DFT results

Crystal & Symmetry & System & Method & Remark & Result & lab value \\
\hline
strontium zirconium oxide SrZrO3 & Cmcm & - & DFT (r2SCAN) & has imaginary modes & electronic contribution to the dielectric constant 4.24; index of refraction (n) 2.06; birefringence 0.016; R (below Eg) 0.120; electronic polarizability volume 8.63 Å³ per formula unit; highest longitudinal-optic (LO) polar mode frequency 725 cm^-1 & - \\
thulium iridium boride TmIr3B2 & P6/mmm & - & hybrid DFT (HSE06) & - & intrinsic electron or hole concentration at 300 K 2.2e+21 per cm³; intrinsic electron or hole concentration at 600 K 2.2e+21 per cm³; intrinsic electron or hole concentration at 900 K 2.3e+21 per cm³ & - \\
lithium rhodium silicide LiRh2Si2 & P4/mbm & CB electrons & HSE06 with spin–orbit coupling & - & largest ratio of power factor to scattering time at 600 K 0.00083 ×10¹⁰ W/(m K² s); largest ratio of power factor to scattering time at 900 K 0.0028 ×10¹⁰ W/(m K² s) & - \\
strontium calcium arsenide SrCa2As2 & P-3m1 & - & r2SCAN+rVV10 & - & mean vibrational wavenumber of the Sr sublattice 99 cm^-1; mean vibrational wavenumber of the Ca sublattice 181 cm^-1; mean vibrational wavenumber of the As sublattice 131 cm^-1 & - \\
SnMnCu2Se2S2 & C2 & - & DFT (r2SCAN) & - & vibrational free energy F_vib at T = 50 K 30 meV/atom; vibrational free energy F_vib at T = 100 K 25 meV/atom; vibrational free energy F_vib at T = 200 K 4 meV/atom; vibrational free energy F_vib at T = 298 K -28 meV/atom; vibrational free energy F_vib at T = 600 K -168 meV/atom; vibrational free energy F_vib at T = 1000 K -414 meV/atom & - \\
lanthanum bismuth sulfide LaBiS3 & P2_1/m & - & r2SCAN+rVV10 and r2SCAN & - & frequency of the strongest IR mode 127 cm^-1; integrated molar absorption coefficient of the strongest IR band 983 km/mol; total integrated IR intensity 3902 km/mol; highest longitudinal-optic (LO) polar mode frequency 349 cm^-1 & - \\
CdAg2GeTe3Se & Cm & p-type carriers & r2SCAN with spin–orbit coupling & The undoped crystal's own electrons and holes change the coefficient by 10 μV/K or more up to 10¹⁸ per cm³ at 300 K, up to 10¹⁹ at 600 K and up to 10²⁰ at 900 K, and the second set's often at heavier doping and lower temperature too. Those values, of which some even have their sign reversed, hang on the gap, and on giving electrons and holes the same relaxation time. r2SCAN usually makes a gap too narrow. HSE06 gives these bands a gap of 0.50 eV & thermoelectric power (TEP) at 300 K with doping of 1e+18 per cubic centimetre 315 uV/K; thermoelectric power (TEP) at 300 K with doping of 1e+19 per cubic centimetre 194 uV/K; thermoelectric power (TEP) at 300 K with doping of 1e+20 per cubic centimetre 102 uV/K; thermoelectric power (TEP) at 300 K with doping of 1e+21 per cubic centimetre 56 uV/K & - \\
TaBO4 & I41/amd & at 600 K & DFT (r2SCAN) & - & a-axis lattice thermal conductivity 18 W/(m·K); κL along b 18 W/(m·K); κph ∥ c 21 W/(m·K) & - \\
CuDy3SiS7 & P6_3 & temp. 600 K & DFT (r2SCAN) & - & κL 1.1 W/(m·K); kL (no isotope scattering) 1.1 W/(m·K); phonon thermal conductivity for a grain size of 100 nm 0.92 W/(m·K); lattice contribution to the thermal diffusivity 0.56 mm²/s; isochoric heat capacity Cv 2.01 MJ/(m³ K); heat-capacity-weighted anharmonic linewidth-to-frequency ratio in percent 4.1 & - \\
In2TeS4 & I4/m & - & r2SCAN and r2SCAN+rVV10 & - & electronic contribution to the dielectric constant 7.31; ionic dielectric constant 9.77; index of refraction (n) 2.70; birefringence 0.376; R (below Eg) 0.212; electronic polarizability volume 28.9 Å³ per formula unit & - \\
tin sulfide SnS & P-1 & CB electrons & r2SCAN with spin–orbit coupling & The undoped crystal's own electrons and holes change the coefficient by 10 μV/K or more up to 10¹⁸ per cm³ at 900 K, and the second set's often at heavier doping and lower temperature too. Those values hang on the gap, and on giving electrons and holes the same relaxation time. r2SCAN usually makes a gap too narrow. HSE06 gives these bands a gap of 0.99 eV & thermoelectric power (TEP) at 600 K with doping of 1e+18 per cubic centimetre -457 uV/K; thermoelectric power (TEP) at 600 K with doping of 1e+19 per cubic centimetre -264 uV/K; thermoelectric power (TEP) at 600 K with doping of 1e+20 per cubic centimetre -105 uV/K & - \\
Ag3AsO4 & C2/c & - & DFT (r2SCAN) & - & energy above the convex hull 0.0 meV/atom; cohesive energy Ec 3.61 eV/atom; theoretical density 6.54 g/cm^3 & Ag3AsO4 (P-43n): density 6.657 g/cm³ (298 K) \\
SnH5C2PO3 & Cc & - & DFT (r2SCAN) & - & powder SHG coefficient 0.99 pm/V; maximum second-order NLO coefficient d for co-polarized fundamental and SH waves 1.77 pm/V; Miller coefficient 0.131 pm/V & - \\
CdCN3H6Br3 & C2/c & p-type carriers & r2SCAN with spin–orbit coupling & - & thermoelectric power (TEP) at 300 K with doping of 1e+18 per cubic centimetre 717 uV/K; thermoelectric power (TEP) at 300 K with doping of 1e+19 per cubic centimetre 518 uV/K; thermoelectric power (TEP) at 300 K with doping of 1e+20 per cubic centimetre 320 uV/K; thermoelectric power (TEP) at 300 K with doping of 1e+21 per cubic centimetre 115 uV/K & - \\
BaY2O4 & Cmcm & electrons & HSE06 with spin–orbit coupling & - & thermoelectric power (TEP) at 900 K with doping of 1e+18 per cubic centimetre -580 uV/K; thermoelectric power (TEP) at 900 K with doping of 1e+19 per cubic centimetre -382 uV/K; thermoelectric power (TEP) at 900 K with doping of 1e+20 per cubic centimetre -194 uV/K & - \\
MgAu2S4O16 & Fdd2 & - & DFT (r2SCAN) & - & E_f -1.28 eV/atom & - \\
barium yttrium scandium sulfide Ba3YScS6 & R-3c & CB electrons & HSE06 with spin–orbit coupling & - & largest ratio of power factor to scattering time at 300 K 23 ×10¹⁰ W/(m K² s); largest ratio of power factor to scattering time at 600 K 33 ×10¹⁰ W/(m K² s); largest ratio of power factor to scattering time at 900 K 35 ×10¹⁰ W/(m K² s) & - \\
indium gallium sulfide InGaS3 & Cmc2_1 & CB electrons & r2SCAN with spin–orbit coupling & - & largest ratio of power factor to scattering time at 300 K 7.7 ×10¹⁰ W/(m K² s); largest ratio of power factor to scattering time at 600 K 21 ×10¹⁰ W/(m K² s); largest ratio of power factor to scattering time at 900 K 36 ×10¹⁰ W/(m K² s) & - \\
Sr2AlRuO6 & Fm-3m & - & r2SCAN and HSE06 & - & highest longitudinal-optic (LO) polar mode frequency 788 cm^-1 & - \\
lanthanum ruthenium aluminum boride LaRu2Al2B & P4/mmm & - & DFT (r2SCAN) & - & mean coefficient of linear thermal expansion at 1000 K 8.4 10⁻⁶/K; mean coefficient of linear thermal expansion at 1300 K 8.5 10⁻⁶/K & - \\
lead zirconium oxide PbZrO3 & P2_1/c & temp. 300 K & DFT (r2SCAN) & - & size of cubic forces relative to harmonic forces in per cent for classical thermal motion 16; percentage share of four-phonon interactions in the scattering of heat-conducting phonons 8; percentage contribution of tunneling to thermal conductivity 17 & - \\
cubic TiCaO3 & - & CB electrons & r2SCAN with spin–orbit coupling & - & maximum power factor per unit relaxation time (PF/τ) for Seebeck magnitudes ≥ 100 μV/K at 300 K 22 ×10¹⁰ W/(m K² s) & - \\
Ca2P2O7·2H2O & P-1 & CB electrons & HSE06 with spin–orbit coupling & - & thermoelectric power (TEP) at 600 K with doping of 1e+18 per cubic centimetre -503 uV/K; thermoelectric power (TEP) at 600 K with doping of 1e+19 per cubic centimetre -307 uV/K; thermoelectric power (TEP) at 600 K with doping of 1e+20 per cubic centimetre -131 uV/K & - \\
intermetallic Mg2PtAg & Fm-3m & - & DFT (r2SCAN) & - & unscreened plasma energy ħω_pl 7.8 eV; root mean square electron velocity on the Fermi surface 1.13 ×10⁶ m/s; total density of states at EF (spin up + spin down) 0.30 per eV per atom; electron–phonon coupling constant λ 0.25; transport electron-phonon coupling constant 0.25; phonon energy at which the cumulative transport electron-phonon coupling reaches half its total 9.5 meV & - \\
C9H14AgN5S3 & P6_3/m & - & r2SCAN+rVV10 & - & average second-order on-site IFC of Ag atoms 26 N/m; average second-order on-site IFC of C atoms 805 N/m; average second-order on-site IFC of N atoms 691 N/m; average second-order on-site IFC of H atoms 241 N/m; average second-order on-site IFC of S atoms 213 N/m & - \\
Gd4Zr3O12 & P1 & - & DFT (r2SCAN) & - & net magnetization 0.00 Bohr magnetons per atom & - \\
anti-Ruddlesden-Popper Ba4Sb2O & I4/mmm & - & HSE06 with spin–orbit coupling & - & σa/τ (undoped, 600 K) 0.00046 ×10¹⁸ per Ω m s; σa/τ (undoped, 900 K) 0.017 ×10¹⁸ per Ω m s; undoped electrical conductivity over relaxation time along the c axis at 600 K 7.2e-05 ×10¹⁸ per Ω m s; undoped electrical conductivity over relaxation time along the c axis at 900 K 0.0029 ×10¹⁸ per Ω m s & - \\
ScVO3 & Pnma & - & r2SCAN+U & - & isochoric specific heat capacity (298 K) 0.653 J/(g K) & - \\
strontium chromium nitride Sr5Cr2N6 & C2/c & - & DFT (r2SCAN) & - & average second-order on-site IFC of Sr atoms 105 N/m; average second-order on-site IFC of Cr atoms 457 N/m; average second-order on-site IFC of N atoms 170 N/m & - \\
rutile NiF2 & P42/mnm & - & r2SCAN+U & - & √⟨u_c²⟩ of Ni at 298 K 0.067 Å; rms displacement of Ni perpendicular to c at 298 K 0.074 Å; √⟨u_c²⟩ of F at 298 K 0.083 Å; rms displacement of F perpendicular to c at 298 K 0.101 Å & - \\
KVH2P2O6 & Cmc2_1 & - & r2SCAN+U & - & distance between the nearest hydrogen and phosphorus atoms 1.39 Å; distance between the nearest phosphorus and oxygen atoms 1.52 Å; distance between the nearest vanadium and oxygen atoms 1.99 Å; distance between the nearest potassium and oxygen atoms 2.90 Å & - \\
HgCd3Se4 & P-43m & electrons & HSE06 with spin–orbit coupling & - & thermoelectric power (TEP) at 600 K with doping of 1e+18 per cubic centimetre -276 uV/K; thermoelectric power (TEP) at 600 K with doping of 1e+19 per cubic centimetre -113 uV/K & - \\